First-principles data

r2SCAN+U predicts that tetragonal CoNi4O5 [I4/m] has a calculated energy gap of 3.23 eV.
PBE gives rhombohedral Cr3MnTe6 [R-3] a formation energy per atom of -0.19 eV atom⁻¹.
r2SCAN gives cubic Ni2Ta [Fd-3m] a bulk elastic modulus of 241 GPa.
HSE06 gives rhombohedral La2Na3Sb3 [R-3m] a calculated energy gap of 0.41 eV.
r2SCAN+U gives orthorhombic O4SV [Cmcm] a current spin polarization P (maximized over direction) of 0.0 %, a maximal altermagnetic spin-splitting energy of 0.00 eV, a mean altermagnetic spin-splitting energy ⟨ΔE⟩ of 0.000 eV and an energy of the lowest non-altermagnetic order relative to the lowest altermagnetic order of -0.9 meV per magnetic atom.
PBEsol predicts that tetragonal GeLa2Pt2Si5 [P4mm] has a density of 7.99 g/cm^3 and a density of states at the Fermi energy of 0.27 per eV per atom.
r2SCAN+U predicts that AlCrO3 [R-3] has a density of 4.63 g/cm^3 and a formation energy ΔE_cp relative to the most competing phases of 12 meV/atom.
r2SCAN predicts that monoclinic Cl4TcTl [C2/m] has a cell volume per atom of 25.1 A^3/atom.
r2SCAN+rVV10 predicts that tetragonal FeSiY [P4/nmm] (without spin polarization) has a formation energy per atom of -0.51 eV atom⁻¹.
r2SCAN gives tetragonal BaGe3Mg4 [P4/mmm] a formation energy per atom of -0.49 eV atom⁻¹.
r2SCAN gives hexagonal B2Ir3La [P6/mmm] a formation energy per atom of -0.71 eV atom⁻¹.
r2SCAN+rVV10 gives CsCaZnCl5 [P-1] an occupied Cs p-band center of -5.84 eV and an E_min(Cl p band) − E_max(Cs p band) of 2.66 eV.
r2SCAN predicts that hexagonal Os4PdRe3 [P-6m2] (without spin polarization) has a density of 20.75 g/cm^3, a cohesion energy of 7.40 eV atom⁻¹ and a density of states at the Fermi energy of 0.55 per eV per atom.
r2SCAN gives Li6YBi3 [P-3m1] a shear modulus G of 27 GPa and an E-modulus of 64 GPa.
r2SCAN gives monoclinic In2NaO4Rb [P2/m] a cell volume per atom of 14.3 A^3/atom.
r2SCAN+rVV10 predicts that cubic BrHOSr [P213] has a cell volume per atom of 19.0 A^3/atom.
r2SCAN+rVV10 predicts that triclinic CuF3FeO [P-1] has a formation energy per atom of -1.98 eV atom⁻¹.
r2SCAN predicts that orthorhombic As2Mn3Ni3Sb [Imm2] has a magnetic moment per atom of 1.34 μB per atom.
r2SCAN+U predicts that monoclinic F6FeTl3 [P21/c] has a calculated energy gap of 3.16 eV.
r2SCAN gives orthorhombic AsPtTi [Pnma] a cell volume per atom of 15.8 A^3/atom.
r2SCAN+rVV10 gives KBe2F5 [C2/c] a density of 2.54 g/cm^3 and a cohesion energy of 5.10 eV atom⁻¹.
PET-OMat, by heating in classical dynamics gives rhombohedral MnMo2O7 [R-3] (temperature: 800) an onset temperature of the first change in average crystal symmetry in MD heating runs using a universal machine-learning potential of 275 K.
r2SCAN+rVV10 gives rhombohedral Cr3S6Sc [R-3] a maximum local magnetic moment of 2.66 Bohr magnetons, a μ_0M of 0.00 T and an energy change from FM to the most stable non-FM ordering of -6.5 meV per magnetic atom.
r2SCAN predicts that orthorhombic F6Rb2U [Cmcm] (remark: the magnetic order is undecided) has a magnetic moment per atom of 0.22 μB per atom.